Simulation summary

r2SCAN+rVV10 run on C9H11N3O3S2 [P-1, #2] finished: electrons per atom (filled shells, C 2p) = 2.8, band centre from the valence band top (filled shells, C 2p) = -4.97 eV, electrons per atom (filled shells, H 1s) = 0.6, band centre from the valence band top (filled shells, H 1s) = -5.85 eV, electrons per atom (filled shells, O 2p) = 4.8, band centre from the valence band top (filled shells, O 2p) = -3.46 eV
r²SCAN run on Zr2AuZn3 intermetallic [Fmmm, #69] finished: electrons per atom (filled shells, Zr 4d) = 3.5, band centre from the Fermi level (filled shells, Zr 4d) = -2.03 eV, electrons per atom (filled shells, Au 5d) = 9.6, band centre from the Fermi level (filled shells, Au 5d) = -5.24 eV, electrons per atom (filled shells, Zn 3d) = 9.9, band centre from the Fermi level (filled shells, Zn 3d) = -7.37 eV
r²SCAN run on Pa(SeO3)2F [C2/c, #15] finished: electrons per atom (filled shells, O 2p) = 4.7, band centre from the valence band top (filled shells, O 2p) = -2.44 eV, electrons per atom (filled shells, F 2p) = 5.4, band centre from the valence band top (filled shells, F 2p) = -2.89 eV
r2SCAN+rVV10 run on La4AsS3 [I4/mmm] finished: electrons per atom (filled shells, La 5d) = 2.0, electrons per atom (filled shells, La 4f) = 0.2, band centre from the Fermi level (filled shells, La 4f) = -2.43 eV, electrons per atom (filled shells, As 4s) = 1.4, band centre from the Fermi level (filled shells, As 4s) = -10.69 eV, electrons per atom (filled shells, As 4p) = 3.7